First-principles data

compound, symmetry, system, functional, "nearest-neighbour distance dNN of C (neighbour: As), charge +1 [Å]", displacement of C from the lattice site in charge state +1 [Å], "nearest-neighbour distance dNN of C (neighbour: As), charge 0 [Å]", displacement of C from the lattice site in charge state 0 [Å], "nearest-neighbour distance dNN of C (neighbour: As), charge -1 [Å]", displacement of C from the lattice site in charge state -1 [Å]
cubic Al8SbAs7, "F-43m, #216", "carbon atom occupying an aluminum lattice site (C_Al), ordered alloy, 16e site, 3 As + 1 Sb neighbours at a mean 2.49 Å", DD-RSH-CAM, 2.10, 0.03, 2.12, 0.03, 2.18, 0.01